Computed values

compound	symmetry	system	theory	remark	result
rhenium	P6<sub>3</sub>/mmc	O bound to a monovacancy, O in 3-fold Re coordination	PBEsol on rescaled r2SCAN geometries	not checked against measurements	interstitial O–vacancy binding energy without zero-point correction (positive = attractive) 2.28 eV; trapping energy of interstitial oxygen at the vacancy (positive if trapping is favourable, including r2SCAN zero-point energy) 2.32 eV
niobium(III) nitride	P-6m2	oxygen trapped by the nitrogen vacancy, O coordination: 6 Nb + 2 N	r2SCAN	not checked against measurements	interstitial O–vacancy binding energy without zero-point correction (positive = attractive) 6.18 eV; E<sub>bind</sub>(O_i–vacancy) incl. ZPE (attraction positive) 6.22 eV